crystal & case & functional & remark & result \\
\hline
HN(CH3)2(a) → N(CH3)2(a) + H(a) on the Si-terminated (10-12) face of TaSi2 & - & r2SCAN+rVV10//rev-vdW-DF2 & not checked against measurements & Δ_rE for separately adsorbed species -0.54 eV \\
Si0.5Ge0.5(100)-2×1 with one H saturating the dangling bond of each dimer atom & etch step (*Ge)SiH3 → *GeH + SiH2(g) (SiH2 leaving; once the site has reacted with 2 H2), at the Si that starts bonded to H at 1.48, H at 1.48, H at 1.49 and Ge at 2.39 Å, whose 1.48 Å bond breaks, whose 2.39 Å bond breaks, 1.22 nm² cell & rev-vdW-DF2//r2SCAN+rVV10 & r2SCAN+rVV10 missed its lab check on desorption; may include the relief of strain in an etched pit; one random arrangement of the alloy & rxn energy (to sep. products) 2.77 eV \\
CH3C(CH)CH3* dissociation to CH3C(C)CH3* + H* at the (110) surface of tungsten & - & optB88-vdW//rev-vdW-DF2 & not checked against measurements & Δ_rE for separately adsorbed species -0.52 eV \\
the reaction SiBr2Cl* → SiBr2* + Cl* on Si-terminated hexagonal MoSi2(10-11) & - & r2SCAN+rVV10//rev-vdW-DF2 & not checked against measurements; the surface itself rearranges & Δ_rE for separately adsorbed species -0.88 eV \\
TiN(100) (clean surface) & reaction AlHMe2 → AlMe2* + H* (AlHMe2 = hydridodimethylaluminium), 1.16 nm² cell & optB88-vdW//r2SCAN+rVV10 & not checked against measurements; a structure isn't fully relaxed & energy of the adsorbed products relative to the separated reactants -0.85 eV \\
decomposition of adsorbed CH3N(CH2)NH2 to adsorbed CH3NCH2 and adsorbed NH2 on the Mo(110) surface & - & rev-vdW-DF2 & not checked against measurements & Δ_rE for separately adsorbed species -2.33 eV \\
borophosphosilicate glass with three B and two P to 14 Si (modelled as Si28B6P4O75) & reaction Si-O + NH3 → Si-NH2 + H-O of one molecule with one Si-O bond, at one 1.63 Å bond picked for a low transition state, with the attacked Si bonded to 4 O, and the leaving O to 1 P and 1 Si at an angle of 151° to the bond & PBE0-D3(BJ) on r2SCAN+rVV10 geometries & the same calculation in r2SCAN+rVV10 missed its lab check on reaction energies; the glass is a bond-switching model & reaction energy ΔE referenced to the isolated molecule and the bare glass, negative if favorable -0.03 eV \\
reaction cyclo[CH(SiCl)CHCHCHCH]* → cyclo[CH(Si)CHCHCHCH]* + Cl* on Ni/Si-terminated NiSi(010) (axes b < a < c) & - & r2SCAN+rVV10//rev-vdW-DF2 & not checked against measurements & Δ_rE for separately adsorbed species 0.50 eV \\
the reaction Ru(chd)(CO)2* → Ru(CO)2* + chd* on Ru/Si-terminated CsCl-type RuSi(110) & chd: 1,3-cyclohexadiene & rev-vdW-DF2 & this method puts whole depositions too far uphill & Δ_rE for separately adsorbed species 0.15 eV \\
Si(111), with one H on each top Si atom & etch step (*Si)GeH(OH)2 → *SiH + Ge(OH)2(g) (Ge(OH)2 leaving), 1.15 nm² cell & ωB97M-V//r2SCAN+rVV10 & r2SCAN+rVV10 missed its lab check on desorption & energy change of reaction through to fully separated products 0.58 eV; energy change on desorption of the gaseous product 0.21 eV \\
amorphous SiO2 with 4.1 OH per nm² & reaction [C2F3O2]* + MoO2Cl2 → Cl* + [C2F3O2]MoO2Cl at a full inhibitor layer of CF3COOH (bound by CF3COOH + OH* → C2O2F3* + H2O; 3.4 per nm²), less one molecule per cell,, 1.45 nm² cell & ωB97M-V//r2SCAN+rVV10 & not checked against measurements; one patch of a glass that a learned potential made; the slab has a lower form & energy of the adsorbed products relative to the separated reactants 0.01 eV; ΔE_r for non-interacting reactants going to non-interacting products 0.53 eV \\
N2O* dissociation to N2* + O* at the (111) surface of nickel & - & RPBE//rev-vdW-DF2 & not checked against measurements & Δ_rE for separately adsorbed species -2.91 eV \\
bare Ru(0001) surface & reaction Ru(dmbd)(CO)3 → C9H9O3Ru* + H* (by C-H scission; Ru(dmbd)(CO)3 = tricarbonyl(2,3-dimethylbutadiene)ruthenium) at a full inhibitor layer of acetylacetone (enol) (bound by Hacac → C5H7O2* + ½ H2; 2.5 per nm²), 1.57 nm² cell & optB88-vdW//r2SCAN+rVV10 & not checked against measurements; a product has no bond to the surface, and might desorb & energy of the adsorbed products relative to the separated reactants 0.28 eV \\
reaction N2* → 2 N* on N-terminated ε-TaN(10-11) & - & r2SCAN+rVV10//rev-vdW-DF2 & not checked against measurements & Δ_rE for separately adsorbed species -1.34 eV \\
the reaction CH3N(C)CHCN(CH2)CH3* → CH3N(C)CHCN(CH)CH3* + H* on Co(0001) & - & rev-vdW-DF2 & not checked against measurements & Δ_rE for separately adsorbed species -0.18 eV \\
CH3C(O)CC(CH3)O* → CH3CCC(CH3)O* + O* on Al/Rh-terminated RhAl(110) & - & r2SCAN+rVV10//rev-vdW-DF2 & not checked against measurements & Δ_rE for separately adsorbed species -0.25 eV \\
reaction Co(tmeda)Cl2* + H* → Co(tmeda)Cl* + HCl* on Si-terminated CoSi2(111) & tmeda: tetramethylethylenediamine & r2SCAN+rVV10//rev-vdW-DF2 & this method puts whole depositions too far uphill & Δ_rE for separately adsorbed species 0.86 eV \\
bare Cu(111) & reaction HfCp(NMe2)3 → C11H22HfN3* + H* (by C-H scission; HfCp(NMe2)3 = (cyclopentadienyl)tris(dimethylamido)hafnium) at a full inhibitor layer of pyridine (bound by pyridine → C5H4N* + ½ H2; 4.7 per nm²), 1.48 nm² cell & r2SCAN+rVV10 & not checked against measurements; a product has no bond to the surface, and might desorb; the inhibitors move aside, over an unknown barrier & energy of the adsorbed products relative to the separated reactants 0.71 eV \\
a-MoO3 with 4.1 OH/nm² (Mo native oxide model) & reaction O-H* + HfCl4 → O-HfCl3* + HCl at a full inhibitor layer of 3-hexyne (bound by hexyne + H* → C6H11*; 2.7 per nm²), less one molecule per cell,, 1.46 nm² cell & optB88-vdW//r2SCAN+rVV10 & not checked against measurements; a surface atom is drawn up, over an unknown barrier; one patch of a glass that a learned potential made & ΔE_r for non-interacting reactants going to non-interacting products -0.16 eV \\
amorphous HfO2 with 6.7 OH per nm² & reaction O-H* + B2H6 → O-B2H5* + H2, 1.19 nm² cell & r2SCAN+rVV10 & not checked against measurements; one patch of a glass that a learned potential made; other bonds change too & energy of the adsorbed products relative to the separated reactants -0.69 eV; ΔE_r for non-interacting reactants going to non-interacting products -0.60 eV; gaseous product desorption energy 0.09 eV \\
*Al(C2H5)3 + *RuF5 → *Al(C2H5)3F + *RuF4 on Al-terminated RuAl(100) & - & optB88-vdW//rev-vdW-DF2 & this method puts whole depositions too far uphill & Δ_rE for separately adsorbed species -2.07 eV \\
reaction Si2H6* → 2 SiH3* on Si/Ti-terminated C54-TiSi2(131) (axes a < b < c) & - & rev-vdW-DF2 & not checked against measurements & Δ_rE for separately adsorbed species -1.27 eV \\
m-ZrO2(-111) hydroxylated with 4.5 bridging OH nm⁻² & reaction [C6H5N]H* + Hf(NMe2)4 → [C6H5N]Hf(NMe2)3* + HNMe2 (Hf(NMe2)4 = tetrakis(dimethylamido)hafnium) at a full inhibitor layer of aniline (bound by aniline + OH* → C6H6N* + H2O; 2.3 per nm²), less one molecule per cell,, 1.33 nm² cell & r2SCAN+rVV10 & not checked against measurements & energy of the adsorbed products relative to the separated reactants -2.27 eV; ΔE_r for non-interacting reactants going to non-interacting products -2.71 eV \\
the reaction CH3NC(CH3)NC* + O* → CH2NC(CH3)NC* + OH* on Ir(111) & - & rev-vdW-DF2 & not checked against measurements & Δ_rE for separately adsorbed species -0.14 eV \\